With PBE+D3(BJ), we obtain for ordered GaTe0.5Se0.5 [R3m] a V/N of 27.0 Å³/atom.

With r²SCAN, we obtain for a (111)-oriented slab of GdPt3 (thickness ≈ 9 Å, Sc substituted for the outermost Gd) a total magnetic moment per atom of 0.88 μB per atom.

With WC, we obtain for a two-dimensional structure of ZrSn2Se6 (remark: doubtful: it includes the strain energy of another functional's geometry) a ΔEf of -0.62 eV atom⁻¹.

Calculations on NaAgSc2Te4 [P4/mmm] with LDA yield a V/N of 24.9 Å³/atom.

As measured, InN (P63mc) has an electron affinity of 5.8 eV (approximate). With r²SCAN, we obtain for a (10-10)-oriented surface of wurtzite InN (thickness t = 9.2 Å) an electron affinity of 4.77 eV.

With MACE-MPA-0 (machine-learned potential), we obtain for Ru3NiPt2Al6 [Cmmm] a lowest zone-center optical phonon frequency (negative if imaginary) of 65.64 cm⁻¹.

Calculations on a neutral Sn-on-Se antisite (next to 3 Sn) in SnPtSe4 [P-3m1] (24-atom cell) with PBE+D3(BJ) (remark: doubtful: it relaxed to a cell whose proportions differ from the given one's by over 8%) yield an electronic DOS in a window of about ±0.4 eV centered on the Fermi energy of 0.295 states/eV per atom.

With GGA-PBE, we obtain for the (001) surface of HfZrO4 [P21] (15.9 Å film) (remark: doubtful: the cells may differ in a second way, such as a distortion that only some of them made, so their differences needn't come from the stated change) a surface formation energy of 2.25 J/m².